NaGe3P3 [Pmc2_1, orthorhombic]
functional: Boltzmann equation in the hybrid HSE06
HSE06 coherence fraction κ_C/(κ_P + κ_C) at room temperature: 2.58 %
anisotropy factor κ_lat(max)/κ_lat(min) at room temperature from the BTE with the HSE06 hybrid functional: 12.69
lowest principal lattice thermal conductivity (LTC) at room temperature from an HSE06 phonon BTE calculation: 0.69 W/m·K
HSE06 average phonon linewidth-to-frequency ratio at room temperature: 1.3 %
direction-averaged lattice thermal conductivity κ_lat at room temperature from the HSE06 phonon BTE: 3.78 W/m·K